According to r²SCAN, Ti2Mg3H [#63] has a heat of formation of -0.1 eV atom⁻¹.
According to r²SCAN, Al8CuY23O48 [#1] has a heat of formation of -3.6 eV atom⁻¹.
At the r²SCAN+rVV10 level, Cs2BaTa2O7 [I4/mmm] shows a mass per unit volume of 7.49 g/cm^3 and a cohesion energy of 6.39 eV atom⁻¹.
At the r²SCAN+rVV10 level, Be6BPO4N4 [Pmn21] shows a heat of formation of -2.1 eV atom⁻¹.
At the r²SCAN level, WB6O12 [#148] shows a decomposition energy (negative if stable) of 51 meV atom⁻¹.
According to r²SCAN, interstitial H (H_i) in NiTaB2 [#62] has a H–host binding energy for a single guest atom of -0.98 eV, a volume occupied by a single inserted H atom of 2.2 Å^3 and a change in total magnetic moment of the cell on adding one H atom of 0.00 Bohr magnetons.
According to G₀W₀@r²SCAN, half-Heusler SnPtHf (start: r²SCAN) has a smallest direct quasiparticle gap from G0W0 on top of r2SCAN of 2.38 eV and a smallest vertical gap minus band gap by single-shot GW on r2SCAN orbitals of 1.21 eV.
According to r²SCAN, the D023 Al3Ti(114) surface has a surface energy γ of 1.5 J/m^2.
According to derived from HSE06 and from a hydrogen-like model (on r²SCAN's band mass), a Be dopant on a B site (Be_B) in B2CS [#122] has a distance from the dopant's acceptor transition level to the nearer of the VBM and CBM of 0.07 eV.
According to r²SCAN+rVV10, Ga18Se17 [#12] has a mass per unit volume of 4.99 g/cm^3, a decomposition energy (negative if stable) of 50 meV atom⁻¹ and a cohesion energy of 3.48 eV atom⁻¹.
According to PET-MAD corrected by r²SCAN+U, by classical dynamics, LaPbRbF6 [#44] (element: F, temperature: 800, vacancies: 0) has a log₁₀ of the MD-simulated 800 K F self-diffusivity D* (defect-free lattice, DFT-corrected machine-learning potential, may be an upper limit) of -5.08 cm²/s, a logarithm of the fluorine ion conductivity (or its upper limit) in the pristine crystal at 800 K of -0.01 log₁₀ of S/cm and an Arrhenius barrier E_act for F diffusion in the ideal crystal, by MD with a DFT-corrected force field of 0.27 eV.
According to r²SCAN, Mg2Si2AsP3 [C2] has a magnetization M of 0.0 Bohr magnetons per atom.
At the r²SCAN level, Ba2LaYPd4 [P2/c] shows a weighted surface energy of the Wulff shape of 0.43 J/m^2, an area fraction of the dominant facet family in the Wulff shape of 57 %, a particle flatness (Wulff model) of 2.71, an elongation ratio of the Wulff shape of 1.05, a Wadell sphericity of the Wulff polyhedron of 0.75 and a formation energy of a 5 nm nanoparticle of -0.594 eV atom⁻¹.
According to r²SCAN+rVV10, MgBiLiO4 [#91] has a heat of formation of -1.8 eV atom⁻¹.
According to a fit to the RPA's screening (on r²SCAN's bands), AlP [Pbca] has an inverse screening length of 1.19 Å⁻¹.
According to HSE, Al2GeTe2 [#156] has a computed energy gap of 1.3 eV.
At the r²SCAN level, Zn3BeCa2P4 [#11] shows a magnetization M of 0.0 Bohr magnetons per atom.
According to r²SCAN+rVV10, BiGa2Ba7 [#36] has a V/N of 46 Å³/atom.
At the HSE06+D3 level, Li2GaAlTe2Se2 [Pc] shows a computed energy gap of 2.9 eV.
According to r²SCAN, Ti5S4 [#87] has a magnetization M of 0.0 Bohr magnetons per atom.
According to r²SCAN, Al16Rh7Hf6 [#225] has a magnetization M of 0.0 Bohr magnetons per atom.
According to HSE, ordered Mg0.5Hg0.5Te [#160] has a computed minimum direct band gap of 1.03 eV.
According to r²SCAN, ZnRh2Te [#129] has a heat of formation of -0.4 eV atom⁻¹.
At the r²SCAN+rVV10 level, Ga7As3O18 [#10] shows a mass per unit volume of 5.92 g/cm^3, a decomposition energy (negative if stable) of 54 meV atom⁻¹ and a cohesion energy of 4.73 eV atom⁻¹.
According to r²SCAN, GaPt2Ge3 [#224] has a heat of formation of -0.4 eV atom⁻¹.
At the r²SCAN+rVV10 level, ZnIrSr2 [#160] shows a mass per unit volume of 5.62 g/cm^3, a decomposition energy (negative if stable) of -20 meV atom⁻¹, a cohesion energy of 3.60 eV atom⁻¹ and a DOS at the Fermi level of 0.83 per eV per atom.
At the r²SCAN level, Mo2CrMn2O12 [#60] shows a largest atom-resolved magnetic moment of 3.15 Bohr magnetons, a magnetisation μ_0M of 0.00 T and a FM stabilisation energy against the most favourable competing order of -17 meV per magnetic atom.
According to DD-r²SCANH with spin-orbit coupling, Al2TeO6 [P321] has a computed energy gap of 6.7 eV.
At the r²SCAN level, Al2BeSi2O8 [#142] shows a shear modulus of 141 GPa and a tensile modulus of 350 GPa.
According to r²SCAN, the NbZrSi(001) surface [#139] has a workfunction of 3.0 eV.
According to r²SCAN, a neutral In vacancy in Zr5Ni2Pt3In3Sb2 [C2] has a total magnetic moment change ΔM upon vacancy formation of 0.00 Bohr magnetons.
According to RPBE, the (011) surface of ScTiCo2Si2 [P21/c] has a DFT-RPBE adsorption energy E_ads of N of -1.08 eV.